Simulation summary

Task: estimate the LDA + Kubo-Greenwood on PBEsol geometries result for W randomly substituted for Al in cubic Al (space group No. 225) (defect-to-lattice-site ratio 12.0:100, frozen ions, orientationally averaged).
Answer: residual (zero-temperature) resistivity 86.8 μΩ cm and specific residual resistivity of the defects ρ_0/c 7.2 μΩ cm per % of sites

Q: What does r2SCAN + Kubo-Greenwood on PBEsol geometries give for Si randomly substituted for Fe in tetragonal FeSi2 (space group No. 123) (Mott two-current model, 6.2 in every 100 lattice sites, equivalent to 19% of Fe sites, spins initialized ferromagnetically, lattice vibrations neglected, direction-averaged) (remark: spin mixing could raise it; the true value may be far higher, owing to localization; the host has few or slow carriers, so it may be off severalfold; some moments ended antiparallel, which may not be the lowest order; a cell changed shape, which a film might not allow; this functional tends to overestimate metals' moments)?
A: The residual (zero-temperature) resistivity is 339 μΩ cm and the specific residual resistivity of the defects ρ_0/c is 54 μΩ cm per % of sites.

Task: estimate the LDA + Kubo-Greenwood on PBEsol geometries result for Pd randomly substituted for Ni in orthorhombic NiSi (space group No. 62) (c = 12.0/100 per lattice site, or 24% relative to Ni sites only, static ions, directional average) (remark: the extrapolation to zero broadening is over 20% unsure).
Answer: residual (zero-temperature) resistivity 10.4 μΩ cm and specific residual resistivity of the defects ρ_0/c 0.87 μΩ cm per % of sites

Q: What does PBEsol + Kubo-Greenwood give for Pd randomly substituted for W in cubic W (space group No. 229) (defect-to-lattice-site ratio 3.0:100, frozen ions, orientationally averaged)?
A: The residual (zero-temperature) resistivity is 22.9 μΩ cm and the specific residual resistivity of the defects ρ_0/c is 7.6 μΩ cm per % of sites.

Q: What does PBEsol + Kubo-Greenwood give for P randomly substituted for Al in cubic NiAl (space group No. 221) (c = 11.8/100 per lattice site, or 24% relative to Al sites only, static ions, directional average) (remark: many defects may have changed form on relaxing; not fully relaxed)?
A: The residual (zero-temperature) resistivity is 67.7 μΩ cm and the specific residual resistivity of the defects ρ_0/c is 5.7 μΩ cm per % of sites.

Q: What does PBEsol + Kubo-Greenwood give for randomly placed Sn atoms on Rh sites in Rh (space group Fm-3m) (12.0 per 100 lattice sites, atoms at rest, averaged over directions)?
A: The residual (zero-temperature) resistivity is 44.3 μΩ cm and the specific residual resistivity of the defects ρ_0/c is 3.7 μΩ cm per % of sites.

Task: estimate the r2SCAN + Kubo-Greenwood on PBEsol geometries result for Rh randomly substituted for Al in cubic Al3Sc (space group No. 221) (c = 2.9/100 per lattice site, or 4% relative to Al sites only, static ions, directional average).
Answer: residual (zero-temperature) resistivity 47.2 μΩ cm and specific residual resistivity of the defects ρ_0/c 16 μΩ cm per % of sites

Task: estimate the r2SCAN + Kubo-Greenwood on PBEsol geometries result for randomly placed Zr atoms on Si sites in ZrSi2 (space group Cmcm) (11.8 per 100 lattice sites, or 18% of the Si sites, atoms at rest, averaged over directions) (remark: the lattice partly rebuilt itself on relaxing; a cell changed shape, which a film might not allow).
Answer: residual (zero-temperature) resistivity 204 μΩ cm and specific residual resistivity of the defects ρ_0/c 17 μΩ cm per % of sites

Q: What does LDA + Kubo-Greenwood on PBEsol geometries give for antisite disorder in Hf2Si (space group I4/mcm) (long-range order parameter 0.74, where 1 is ordered and 0 random, atoms at rest, averaged over directions) (remark: not checked against measurements)?
A: The residual (zero-temperature) resistivity is 180 μΩ cm.

Q: What does r2SCAN + Kubo-Greenwood on PBEsol geometries give for Cr randomly substituted for Mo in cubic Mo (space group No. 229) (c = 25.0/100 per lattice site, FM starting guess, static ions, averaged over current directions, 1/ρ = 1/ρ_↑ + 1/ρ_↓) (remark: over 15% unsure, as the sampled cells differ; spin mixing could raise it; functionals differ widely on it; from only two cells; some moments ended antiparallel, which may not be the lowest order; this functional tends to overestimate metals' moments)?
A: The residual (zero-temperature) resistivity is 6.3 μΩ cm and the specific residual resistivity of the defects ρ_0/c is 0.25 μΩ cm per % of sites.

Q: What does PBEsol + Kubo-Greenwood give for Ru48Si12N40 in amorphous form (prepared by melt quenching, static atoms) (remark: the same calculation in r2SCAN missed its lab check on glasses; some light atoms bonded to each other; quenched so fast that a real film may be bonded otherwise; not fully relaxed; a learned potential made the glass)?
A: The residual electrical resistivity ρ_res is 241 μΩ cm.

Q: What does PBEsol + Kubo-Greenwood give for In randomly substituted for Cu in cubic Cu (space group No. 225) (defect-to-lattice-site ratio 5.8:100, frozen ions, orientationally averaged)?
A: The residual (zero-temperature) resistivity is 3.7 μΩ cm and the specific residual resistivity of the defects ρ_0/c is 0.64 μΩ cm per % of sites.

Task: estimate the r2SCAN + Kubo-Greenwood on PBEsol geometries result for S randomly substituted for Ir in cubic Ir (space group No. 225) (defect-to-lattice-site ratio 12.0:100, frozen ions, orientationally averaged) (remark: many defects may have changed form on relaxing; not fully relaxed).
Answer: residual (zero-temperature) resistivity 56.3 μΩ cm and specific residual resistivity of the defects ρ_0/c 4.7 μΩ cm per % of sites

Task: estimate the PBEsol + Kubo-Greenwood result for amorphous Ru48Al12C40 (melt-quenched, atoms at rest) (remark: the same calculation in r2SCAN missed its lab check on glasses; some light atoms bonded to each other; a learned potential made the glass).
Answer: residual electrical resistivity ρ_res 244 μΩ cm

Q: What does LDA + Kubo-Greenwood on PBEsol geometries give for Co35Al65 in amorphous form (melt-quench amorphous model, initially aligned spins, no thermal disorder, ρ = ρ↑ρ↓/(ρ↑ + ρ↓)) (remark: the same calculation in PBEsol missed its lab check on glasses; spin mixing could raise it; a learned potential made the glass)?
A: The residual electrical resistivity ρ_res is 195 μΩ cm.

Q: What does PBEsol + Kubo-Greenwood give for randomly placed Al atoms on Si sites in CoSi2 (space group Fm-3m) (2.9 per 100 lattice sites, or 4% of the Si sites, atoms at rest, averaged over directions) (remark: the extrapolation to zero broadening is over 20% unsure)?
A: The residual (zero-temperature) resistivity is 3.8 μΩ cm and the specific residual resistivity of the defects ρ_0/c is 1.3 μΩ cm per % of sites.

Task: estimate the PBEsol + Kubo-Greenwood result for Ti randomly substituted for Al in tetragonal Al3Ti (space group No. 139) (D022 (TiAl3-type), site fraction 3.1 per 100, equal to 4% of Al sites, ferromagnetic initial guess, no lattice vibrations, isotropic average, both spin channels conducting in parallel) (remark: spin mixing could raise it; relaxed without spin).
Answer: residual (zero-temperature) resistivity 76.9 μΩ cm and specific residual resistivity of the defects ρ_0/c 25 μΩ cm per % of sites

Task: estimate the PBEsol + Kubo-Greenwood result for Ru48Al12N40 in amorphous form (prepared by melt quenching, static atoms) (remark: the same calculation in r2SCAN missed its lab check on glasses; some light atoms bonded to each other; not fully relaxed; a learned potential made the glass).
Answer: residual electrical resistivity ρ_res 222 μΩ cm

Task: estimate the LDA + Kubo-Greenwood on PBEsol geometries result for Zr randomly substituted for Ta in cubic Ta (space group No. 229) (defect-to-lattice-site ratio 3.0:100, frozen ions, orientationally averaged) (remark: spin-orbit coupling, which is left out, would probably raise it).
Answer: residual (zero-temperature) resistivity 2.6 μΩ cm and specific residual resistivity of the defects ρ_0/c 0.87 μΩ cm per % of sites

Q: What does PBEsol + Kubo-Greenwood give for Cl randomly substituted for Mo in cubic Mo3Si (space group No. 223) (c = 6.2/100 per lattice site, or 8% relative to Mo sites only, static ions, directional average) (remark: many defects may have changed form on relaxing)?
A: The residual (zero-temperature) resistivity is 86.6 μΩ cm and the specific residual resistivity of the defects ρ_0/c is 14 μΩ cm per % of sites.

Task: estimate the LDA + Kubo-Greenwood on PBEsol geometries result for amorphous Ru54Al36N10 (melt-quenched, atoms at rest) (remark: the same calculation in r2SCAN missed its lab check on glasses; a learned potential made the glass).
Answer: residual electrical resistivity ρ_res 192 μΩ cm

Task: estimate the PBEsol + Kubo-Greenwood result for randomly placed W atoms on Al sites in CuAl2 (space group I4/mcm) (11.9 per 100 lattice sites, or 18% of the Al sites, atoms at rest, averaged over directions) (remark: a cell changed shape, which a film might not allow).
Answer: residual (zero-temperature) resistivity 120 μΩ cm and specific residual resistivity of the defects ρ_0/c 10 μΩ cm per % of sites

Task: estimate the LDA + Kubo-Greenwood on PBEsol geometries result for Ru randomly substituted for Ti in orthorhombic TiSi2 (space group No. 70) (c = 2.9/100 per lattice site, or 9% relative to Ti sites only, static ions, directional average).
Answer: residual (zero-temperature) resistivity 93.5 μΩ cm and specific residual resistivity of the defects ρ_0/c 33 μΩ cm per % of sites

Task: estimate the PBEsol + Kubo-Greenwood result for Nb randomly substituted for Ru in hexagonal Ru (space group No. 194) (defect-to-lattice-site ratio 6.2:100, frozen ions, orientationally averaged).
Answer: residual (zero-temperature) resistivity 16.1 μΩ cm and specific residual resistivity of the defects ρ_0/c 2.6 μΩ cm per % of sites

Task: estimate the PBEsol + Kubo-Greenwood result for Ru randomly substituted for Ti in cubic TiN (space group No. 225) (c = 2.9/100 per lattice site, or 6% relative to Ti sites only, static ions, directional average).
Answer: residual (zero-temperature) resistivity 35.5 μΩ cm and specific residual resistivity of the defects ρ_0/c 12 μΩ cm per % of sites